Calculated properties

We ran HSE06 on r2SCAN geometries on an O atom (bonded to 2 Ga and 1 Zn at 1.82 to 2.06 Å) in amorphous InGaZnO4 (defect-free, quenched sample 4) (remark: such values missed their lab check; a learned potential made the glass) and found that its ¹⁷O quadrupolar coupling constant C_Q is 5.00 MHz.